According to r2SCAN on HSE06 geometries, a nearest-neighbor F_O–Y_Hf pair in m-HfO2 (charge +1, spin 1/2, on the O site with 3 Hf at a mean 2.08 Å, about C1 symmetry, nucleus: O with 3 Hf at 2.04 to 2.16 Å, 2.83 Å from the atom with the most spin) has a Voronoi spin population of the atom of 0.053 electrons.
According to r2SCAN on HSE06 geometries, Sn on Ge's site next to a vacancy of Si in zinc-blende SiGe (F-43m) (an ordered alloy, charge +1, spin 1/2, about Cs symmetry, nucleus: Ge with 3 Si at 2.40 to 2.43 Å, with the most spin) (remark: sensitive to the k-mesh) has a Voronoi spin population of the atom of 0.269 electrons.
At the r2SCAN on HSE06 geometries level, Cr_Zr in m-ZrO2 (charge +1, spin 1/2, about C1 symmetry, nucleus: Zr with 7 O at 2.06 to 2.31 Å, 3.33 Å from the atom with the most spin) shows a Voronoi spin population of the atom of 0.004 electrons.
At the HSE06 level, Ag on Hf's site in HfZrO4 (Pc) (polar orthorhombic phase, Hf and Zr in alternate (001) planes, charge 0, spin 1/2, about C1 symmetry, nucleus: Zr with 7 O at 2.09 to 2.26 Å, 2.09 Å from the atom with the most spin) shows a Voronoi spin population of the atom of -0.005 electrons, a s-orbital spin population in the atom's PAW sphere of -0.002 electrons and a d-orbital spin population in the atom's PAW sphere of -0.005 electrons.
According to PBEsol on HSE06 geometries, a nearest-neighbor S_N–V_N pair in AlN (charge -1, spin 1/2, about C1 symmetry, nucleus: S with 4 Al at 2.21 to 2.33 Å, part of the defect, 3.46 Å from the atom with the most spin) has a Voronoi spin population of the atom of 0.012 electrons.
At the r2SCAN on HSE06 geometries level, Cr_Ga in GaAs (charge 0, spin 3/2, about C3v symmetry, nucleus: Ga with 4 As at 2.44 to 2.46 Å, 3.97 Å from the atom with the most spin, mean of 3 alike) shows a Voronoi spin population of the atom of 0.005 electrons.
According to r2SCAN on HSE06 geometries, a nearest-neighbor Al_Si–V_C pair in zinc-blende SiC (3C polytype, charge 0, spin 1/2, about Cs symmetry, nucleus: C with 4 Si at 1.86 to 1.89 Å, 4.88 Å from the atom with the most spin, mean of 2 alike) has a Voronoi spin population of the atom of 0.036 electrons.
At the PBEsol on HSE06 geometries level, Mo on Ti's site in rutile TiO2 (P42/mnm) (charge 0, spin 1, about C2h symmetry, nucleus: Ti with 6 O at 1.89 to 2.00 Å, 2.97 Å from the atom with the most spin, mean of 2 alike) shows a Voronoi spin population of the atom of 0.059 electrons.
According to r2SCAN on HSE06 geometries, a nearest-neighbor Mg_Ga–H_i pair in GaP (charge -1, spin 1/2, about Cs symmetry, nucleus: Ga with 4 P at 2.35 to 2.36 Å, 3.87 Å from the atom with the most spin) (remark: this charge is never the stable one) has a Voronoi spin population of the atom of 0.025 electrons.
At the r2SCAN on HSE06 geometries level, a nearest-neighbor Au_Si–Sb_Si pair in Si (charge +1, spin 1/2, about Cs symmetry, nucleus: Si with 4 Si at 2.35 to 2.36 Å, 3.77 Å from the atom with the most spin, mean of 2 alike) (remark: the ground state is unsure) shows a Voronoi spin population of the atom of 0.032 electrons.
At the DD-PBE0 on HSE06 geometries level, Co_La in hexagonal La2O3 (#164) (charge -2, spin 1, about C1 symmetry, nucleus: La with 7 O at 2.36 to 2.80 Å, 4.02 Å from the atom with the most spin, mean of 2 alike) shows a Voronoi spin population of the atom of 0.002 electrons.
According to PBEsol on HSE06 geometries, a nearest-neighbor Mg_Si–P_Si pair in beta-Si3N4 (charge 0, spin 1/2, about C1 symmetry, nucleus: Si with 4 N at 1.72 to 1.74 Å, 1.74 Å from the atom with the most spin, mean of 2 alike) has a Voronoi spin population of the atom of 0.005 electrons.
At the r2SCAN on HSE06 geometries level, Zr_C in diamond (C) (charge -1, spin 1/2, about D2d symmetry, nucleus: C with 4 C at 1.53 to 1.57 Å, 2.96 Å from the atom with the most spin, mean of 8 alike) shows a Voronoi spin population of the atom of 0.008 electrons.